Task: estimate the DFT (LDA) result for Ni-doped polar orthorhombic HfO$_{2}$ (Pca2₁) with Ni on 3.12% of cation sites and charge-compensating vacancies on 1.56% of O sites (stress-free, one quasi-random Hf31NiO63 cell) (remark: not checked against measurements).
Answer: Hill bulk modulus 229 GPa and Hill shear modulus 112 GPa

Task: estimate the hybrid DFT (HSE06) result for Y-doped polar orthorhombic Hf$_{0.25}$Zr$_{0.75}$O$_{2}$ (Pca2₁) with Y on 12.5% of cation sites and charge-compensating vacancies on 3.12% of O sites (stress-free, one quasi-random Zr21Hf7Y4O62 cell) (remark: not checked against measurements; a more distorted form of the stress-free polar phase is lower).
Answer: Hill bulk modulus 203 GPa and Hill shear modulus 89 GPa